Computed values

| compound | symmetry | system | method | remark | result |
|---|---|---|---|---|---|
| Ba₃F₁₂Sc₂ | P4/mbm | - | r2SCAN meta-GGA | - | lattice thermal conductivity along a at 300 K by the Boltzmann equation in r2SCAN 1.80 W/(m K); lattice thermal conductivity along b at 300 K by the Boltzmann equation in r2SCAN 1.80 W/(m K); lattice thermal conductivity along c at 300 K by the Boltzmann equation in r2SCAN 2.05 W/(m K); free path beyond which half of the heat is carried at 300 K by the Boltzmann equation in r2SCAN 13.6 nm; mean lattice thermal conductivity with one isotope of each element at 300 K by the Boltzmann equation in r2SCAN 1.89 W/(m K); share of the heat-carrying phonons' scattering that is by four-phonon collisions at 300 K by the Boltzmann equation in r2SCAN 8.0 % |
| Ag₂AlBSe₄ | I4̄ | - | phonons at Γ and the response to a field (r2SCAN) | - | static permittivity, as AMSET was given it 9.4; polar phonon's effective energy 24 meV |
| Ca₂LuN₄Ta | P2/c | - | Meep, on r2SCAN with the gap of HSE06 | - | wire-grid extinction ratio at 193 nm 35.5 dB; wire-grid transmittance at 193 nm 26 % |
| AgAlMg₂S₄ | Pmn2₁ | - | r2SCAN meta-GGA | - | calculated band gap 3.17 eV |
| Ba₂O₅Ti₂ | P4/mmm | - | r2SCAN meta-GGA | - | ratio of the second-greatest to the greatest of the three principal plasma energies 1; share of sunlight that a flat surface absorbs 69 %; transmittance of daylight through a film 10 nm thick 78 %; plasmonic quality −ε1/ε2 at 633 nm 0.00; reflectance at 633 nm 13 %; contrast of the reflectance between polarisations at 633 nm 19 points |
| Fe₄Si₂TiV | P4/mmm | double counting: fixed, bands: r2scan, kelvin: 600 | r2SCAN+DMFT at 600 K with a fixed double counting | - | resistivity's change with a tenth of the assumed scattering rate 65 % |
| O₈SrTa₃ | Cmmm | - | r2SCAN, for the best-conducting or the mean polarisation | - | energy of the lowest plasmon for the best-conducting or the mean polarisation 2.04 eV |
| B₄BaIr₄ | P4₂/n | - | r2SCAN meta-GGA | - | volume 13.4 Å³ per atom |
| Ca₂NiO₅Ti | P2₁/m | - | r2SCAN+rVV10 | - | density 4.27 g/cm³; energy above competing phases 71 meV/atom; cohesive energy 6.05 eV/atom |
| MgO₃V | Pnma | - | r2SCAN+U | without LO-TO splitting | top optical phonon 759 cm⁻¹ |
| Co₃Nb₂Sn₂ | R3m | - | r2SCAN meta-GGA | - | calculated band gap 0.00 eV |
| Al₈Cu₃Ge₂Mg₂ | I4/mmm | - | r2SCAN meta-GGA | - | net moment 0.00 μB per atom |
| BaGeMgN₃Na | C2/m | - | r2SCAN meta-GGA | - | volume 14.7 Å³ per atom |
| Sc6HfTa2C6N3 | C2/m | - | r2SCAN meta-GGA | - | density 7.23 g/cm³; energy above competing phases 26 meV/atom; cohesive energy 7.16 eV/atom; states at Fermi level 0.14 per eV per atom |
| Ir2TiAl | I4/mmm | - | Meep, on r2SCAN | - | wire-grid extinction ratio at 365 nm 43.7 dB; wire-grid transmittance at 365 nm 62 % |
| Cr₂MgO₄ | Fd3̄m | temperature: 300 | Boltzmann equation in PET-OMat, on a structure that the potential relaxed and DFT didn't | - | mean lattice thermal conductivity at 300 K by the Boltzmann equation in a learned potential 51.56 W/(m K); lattice thermal conductivity in its best direction at 300 K by the Boltzmann equation in a learned potential 51.56 W/(m K); lattice thermal conductivity in its worst direction at 300 K by the Boltzmann equation in a learned potential 51.56 W/(m K); ratio of the best direction's lattice thermal conductivity to the worst's at 300 K by the Boltzmann equation in a learned potential 1.00; mean lattice thermal conductivity with one isotope of each element at 300 K by the Boltzmann equation in a learned potential 52.66 W/(m K); mean width of the phonons, as a share of their frequency, at 300 K by the Boltzmann equation in a learned potential 0.43 % |